* α-cristobalite SiO2(101) with 4.9 single silanols per nm², band of the Si-O stretch of OH bonded to Si (mixed with the bend of OH bonded to Si; motion of the slab's own bonds; the 2nd highest in wavenumber of 3 such; one mode per cell) at the reacting site after the step O-HfBr3* + H → O-HfBr2* + HBr (earlier: HfBr4 binds at O-H and loses Br as HBr), 1.6 nm² cell: rev-vdW-DF2 (remark: not checked against measurements; the product may have lower forms) infrared intensity per cell for polarization perpendicular to the surface 66 km/mol